Computed values

Formula, Symmetry, Theory, Energy of mixing from PdIn and PtIn in the Pm-3m structure [meV/atom]
PdPtIn2, P4/mmm, RPA@r2SCAN, -0.437